Calculated properties

1. LiCuAg2ZrSe4 (P-42m, tetragonal): WC (remark: doubtful: it includes the strain energy of another functional's geometry) alloy formation enthalpy from the P-43m parent compounds LiAg3ZrSe4 and LiCu3ZrSe4 -19.20 meV per atom